At the GGA-PBEsol level, cubic ZnS (ε = +2.4% along [111], all other strain components zero) shows a lowest zone-center optical phonon frequency (negative if imaginary) of 263.5 cm⁻¹, an average high-frequency dielectric constant of 6.086 and an orientationally averaged refractive index in the long-wavelength limit of 2.467. Experiment gives unstrained ZnS (cubic, F-43m) an electronic permittivity of 5.13 and a refractive index of 2.35 (at 633 nm, bulk).